DFT results

According to rev-vdW-DF2, CCCHCHCO adsorbed on the Rh (100) facet (remark: this method missed its lab check) has a formation energy (against CH4(g), H2O(g) and H2(g)) of 4.97 eV.
At the r2SCAN+rVV10 level, a neutral Si atom on C's site in clean 2×1-reconstructed diamond(001) (in-plane supercell area 1.01 nm²) shows a mean length of the Si atom's bonds to the host (in the second atomic layer) of 1.79 Å, a mean length of the Si atom's bonds to the host (in the fourth atomic layer (between the dimer rows)) of 1.76 Å, a mean length of the Si atom's bonds to the host (in the sixth atomic layer) of 1.72 Å and a mean length of the Si atom's bonds to the host (in the ninth atomic layer) of 1.72 Å.
According to DFT (PBEsol), (Sc,W)-codoped Hf<sub>0.5</sub>Zr<sub>0.5</sub>O<sub>2</sub> in the non-polar Pbcn phase, with Sc on 6.25% and W on 3.12% of cation sites (zero stress, one Zr<sub>15</sub>Hf<sub>14</sub>Sc<sub>2</sub>WO<sub>64</sub> special quasirandom structure (SQS)) (remark: not checked against measurements) has a shortest edge of the pseudocubic cell of 4.930 Å, a middle edge of the pseudocubic cell of 5.195 Å and a longest edge of the pseudocubic cell of 5.695 Å.
According to r2SCAN on HSE06 geometries, the Li<sub>i</sub>–N<sub>O</sub> center in monoclinic HfO<sub>2</sub> (charge +1, spin 1/2, on the O site with 3 Hf at a mean 2.08 Å, about C1 symmetry, nucleus: N with 1 Li at 2.11 Å and 3 Hf at 2.14 to 2.22 Å, part of the defect and with the most spin) (remark: this charge is never the stable one; in a test radical the isotropic part was over 25% off the all-electron value) has an isotropic ¹⁴N hyperfine coupling a of 43.5 MHz and an axial ¹⁴N hyperfine coupling b (A∥ = a + 2b) of 36.7 MHz.
At the HSE06 hybrid DFT level, N on O's site next to Y on Zr's site in monoclinic ZrO2 (space group P21/c) (charge +3, spin 1/2, on the O site with 3 Zr at a mean 2.09 Å, about C1 symmetry, nucleus: O with 1 N at 1.34 Å and 3 Zr at 2.28 to 2.58 Å, 1.34 Å from the atom with the most spin) shows an isotropic ¹⁷O hyperfine coupling a of -21.8 MHz, an axial ¹⁷O hyperfine coupling b (A∥ = a + 2b) of -32.7 MHz, a quadrupole coupling eQVzz/h of ¹⁷O of -11.5 MHz, a field-gradient asymmetry η of 0.23, a net spin on the atom (in its Voronoi cell) of 0.172 electrons and a net s spin on the atom (in its PAW sphere) of 0.003 electrons.
At the r2SCAN on HSE06 geometries level, the Mg<sub>Si</sub>–Ge<sub>Si</sub> center in beta-N<sub>4</sub>Si<sub>3</sub> (space group P6<sub>3</sub>/m, #176) (charge -1, spin 1/2, about Cs symmetry, nucleus: N with 1 Si at 1.73 Å, 1 Ge at 1.82 Å and 1 Mg at 2.00 Å, with the most spin) shows a net spin on the atom (in its Voronoi cell) of 0.717 electrons.
According to r2SCAN+rVV10//rev-vdW-DF2, *SiBr<sub>3</sub>N(CH<sub>3</sub>)<sub>2</sub> → *SiBr<sub>2</sub>N(CH<sub>3</sub>)<sub>2</sub> + *Br on Mo<sub>5</sub>Si<sub>3</sub>(110) (Si-terminated) (remark: not checked against measurements) has a reaction energy (each species adsorbed separately) of -1.86 eV.
According to DD-r2SCAN, Ti<sub>La</sub> in hexagonal La<sub>2</sub>O<sub>3</sub> (space group P-3m1, #164) (total magnetic moment 0 μB for q = -1 and 1 μB for q = -2) (remark: the spin is unsure; a lower electronic state was found; such barriers missed their lab check, and real ones can be far lower) has a classical capture barrier from the configuration-coordinate curves (electron capture at charge -1) of 0.02 eV and a Marcus capture barrier (electron capture at charge -1) of 0.02 eV.
At the r2SCAN+rVV10 level, the reaction O-InMe2* + H2Se → O-InMe(SeH)* + CH4 (co-reactant's ligand exchange; following O-H* + InMe3 → O-InMe2* + CH4; the grafted In is bonded to one O and one OH of the surface) on α-cristobalite SiO<sub>2</sub>(101) with a single-silanol surface concentration of 4.9 × 10¹⁴ cm⁻² (A<sub>cell</sub> = 1.63 nm²) shows a lower bound on the transition state's imaginary frequency of 468 cm-1.
At the r2SCAN meta-GGA level, an In atom (bonded to 5 O; to 6 O without the defect; 2.66 Å from the defect) at interstitial H (charge -1; as a hydroxyl; nearest metals Zn at 2.5 Å, In at 2.5 Å, Zn at 2.6 Å, In at 2.7 Å and Zn at 2.7 Å) in amorphous indium-zinc oxide (1:3 In:Zn) (remark: such values missed their lab check, which had only other elements; a learned potential made the glass; it may ionize in a larger cell; metals trap two of the electrons, and in HSE06 such forms are almost never as stable as charge +1) shows a quadrupole coupling C_Q of ¹¹⁵In of -272 MHz and a field-gradient asymmetry η of 0.55.
At the r2SCAN on HSE06 geometries level, F on O's site next to F on O's site in α-quartz GeO2 (space group P3121) (charge -1, spin 1/2, about C1 symmetry, nucleus: O with 2 Ge at 1.72 to 1.82 Å, 1.82 Å from the atom with the most spin, the higher in isotropic coupling's size of 2 such) (remark: this charge is never the stable one; in a test radical the isotropic part was over 25% off the all-electron value) shows an isotropic ¹⁷O hyperfine coupling a of -112 MHz and an axial ¹⁷O hyperfine coupling b (A∥ = a + 2b) of -6.97 MHz.
According to LC-ωPBE-D3(BJ)/SMD//B3LYP-D4, H<sub>2</sub>SO<sub>5</sub>-mediated oxidation of the silicon model compound Si(SiH<sub>3</sub>)F<sub>2</sub>–H at the Si–H bond in aqueous solution (1 mol dm⁻³ preassociated etchant, 3 further water molecules treated explicitly, oxidation in more than one elementary step) (remark: this method missed its lab check) has a Gibbs energy of the reactant complex relative to the separated reactants (25 °C) of 19.3 kJ/mol, a Gibbs energy of the intermediate relative to the separated reactants (adduct, 25 °C) of 54.1 kJ/mol, a Gibbs energy of the second transition state relative to the separated reactants (H-O forms, Si-H breaks, O-O breaks and H transfer, 25 °C) of 110.7 kJ/mol and a Gibbs energy of the product complex relative to the separated reactants (25 °C) of -449.2 kJ/mol.
At the HSE06 on r2SCAN geometries level, an H atom (neighbours Zn at 1.75 Å (which has 3 O), Zn at 1.80 Å (3 O), In at 2.10 Å (5 O); nearest O at 2.67 and 2.69 Å) at an O vacancy holding two H (charge 0; as two H on metals; the missing O was bonded to 1 In and 3 Zn; nearest metals Zn at 1.9 Å, Zn at 2.0 Å, In at 2.1 Å, Zn at 2.7 Å and Zn at 2.9 Å) in amorphous In-Zn oxide (In:Zn = 1:2) (remark: such values missed their lab check, which had only other elements; a learned potential made the glass) shows a quadrupole coupling C_Q of ²H of -0.038 MHz and a field-gradient asymmetry η of 0.72.
At the r2SCAN on r2SCAN+rVV10 geometries level, 2H-MoS2 (P63/mmc) with F on 2.08% of the S sites (7.7×10²⁰ cm⁻³) (bulk layered crystal, periodic array of neutral dopants, at the undoped r2SCAN+rVV10 lattice, site symmetry m, no spin-orbit coupling) (remark: not checked against measurements; another form is close in energy, and other methods may prefer it; one dopant per cell can't show mixed charge states) shows a number of free carriers per dopant in the host's bands of 0.00.
At the optB88-vdW//rev-vdW-DF2 level, AlH3(N(CH3)3) adsorbed on Al-terminated RuAl(100) precovered with 3.1 (Cp) per nm² (slab cell with a surface area of 1.61 nm²) (remark: the same calculation in rev-vdW-DF2 missed its lab check on clean surfaces) shows an adsorption energy (negative if bound) of -1.29 eV.
At the ωB97M-V/C-PCM//B3LYP-D4 level, the aqueous oxidation of the Si-B bond of SiH2(OH)-BH3⁻ (a cluster model of boron-doped silicon) by H2SO5 (1 mol dm⁻³ preassociated etchant, 3 further water molecules treated explicitly, oxidation in more than one elementary step) (remark: this method missed its lab check; probably too high, as this functional overestimates saddles with a long O-O bond) shows a Gibbs energy of the fourth transition state relative to the separated reactants (B-O forms, Si-B breaks, O-O breaks and 2 H transfers, 25 °C) of 53.0 kJ/mol.
At the LAK on r2SCAN+rVV10 geometries level, 2H-MoS2 (P63/mmc) with Ti on 12.5% of the Mo sites (2.3×10²¹ cm⁻³) (bulk layered crystal, periodic array of neutral dopants, at the undoped r2SCAN+rVV10 lattice, no spin-orbit coupling) (remark: not checked against measurements; one dopant per cell can't show mixed charge states) shows a number of free holes per dopant of 2.
According to HSE06 hybrid DFT, the Va<sub>Ge</sub>–C<sub>Si</sub> center in zinc-blende GeSi (chemically ordered alloy, total spin moment of 0 μ_B in the 0 charge state and 1 μ_B in the -1 charge state) (remark: the same atoms are lower as another defect; the spin is unsure; may be a broken-symmetry spin state; such barriers missed their lab check, and real ones can be far lower) has a Marcus capture barrier (hole capture at charge -1) of 0.02 eV.
At the harmonic transition-state theory on optB88-vdW//rev-vdW-DF2 level, the reaction HCOOH* → HCO* + OH* on Ru(0001) precovered with 5.9 Cl per nm² (1.02 nm² cell) (remark: the same calculation in rev-vdW-DF2 missed its lab check on clean surfaces' barriers; the barrier may be too high, as the path starts above the reactants' lowest state; any barrier to entering the layer is left out) shows a log10 of the reaction probability per collision from the gas (300 °C, if the layer doesn't block it) of -4.3.
At the r2SCAN meta-GGA level, Be-doped AlAs (F-43m, 3.4×10²⁰ cm⁻³, 1.56% of Al sites substituted) (periodic arrangement of neutral dopant atoms, cell size and shape as in the undoped r2SCAN bulk) (remark: not checked against measurements) shows a change from spin-orbit coupling in the Fermi level's depth in the band (undoped host with as many holes in rigid bands) of 0.065 eV.
At the harmonic transition-state theory on optB88-vdW//rev-vdW-DF2 level, the elementary step CH3C(CH2)NCCH3* → CH3CNC(CH2)CH2* + H* on the Al/Cu-terminated θ-CuAl2(101) surface (remark: the same calculation in rev-vdW-DF2 missed its lab check on barriers) shows a log10 of the forward rate constant in s⁻¹ (200 °C) of 3.9, a log10 of the forward rate constant in s⁻¹ (300 °C) of 5.5, a log10 of the forward rate constant in s⁻¹ (400 °C) of 6.7 and a log10 of the backward rate constant in s⁻¹ (300 °C, per site at unit coverages) of 5.3.
At the RPBE ΔSCF on r2SCAN+rVV10 geometries level, a surface Mo atom (bonded to 10 Mo, and to Ti and I of the adsorbate; level with the adsorbate-free surface's top heavy atom; one of 2 alike) beside intact adsorbed TiI4 on clean Mo(110) (surface coverage 0.89 nm⁻²) (remark: its lab check passed, but had no case like this; partly dissociated, with a bond stretched by over 18%; at best metastable, as a reacted form is lower) shows a core-level Mo 3d5/2 binding energy (from the Fermi level, calibrated to one measured line) of 227.50 eV and a core-level Mo 3d5/2 binding-energy shift (relative to the substrate's own line) of -0.39 eV.
According to LAK on r2SCAN geometries, an O atom (bonded to 3 Ga; 2.55 Å from the defect) at an O vacancy holding one H (charge +1; as H on metal; the missing O was bonded to 1 In and 2 Ga; nearest metals Ga at 1.9 Å, In at 2.2 Å, Ga at 2.3 Å, Ga at 3.1 Å and Ga at 3.7 Å) in amorphous indium-gallium oxide (1:2 In:Ga) (remark: such values missed their lab check; a learned potential made the glass) has a quadrupole coupling C_Q of ¹⁷O of 4.70 MHz.
At the r2SCAN meta-GGA level, Re<sub>Al</sub> in Al<sub>3</sub>Ti (space group I4/mmm, #139) (most favorable crystallographically distinct site) (remark: not checked against measurements) shows a solution energy (against bulk Re and bulk Al) of 0.90 eV.